First-principles data

Si diffusion via the O–Si⁴⁺–O path around site 13 in a-SiO₂ with an O vacancy (∠Si–O–Si = 120°, 151°) / HSE06 hybrid DFT / E_f (relative to the atom in c-Si): 4.50 eV / reaction energy of the hop: -0.0375 eV / E_mig: 1.44 eV
Ge diffusion jump across site 3 along the 124° Si3+–O–Si4+ linkage in model A of the (111) Si/SiO₂ interface at a strain of -1.0% / HSE06 (CP2K, on a learned potential's structure, spin orbit: False) / E_f (relative to the atom in c-Si): 4.46 eV / reaction energy of the hop: 1.17 eV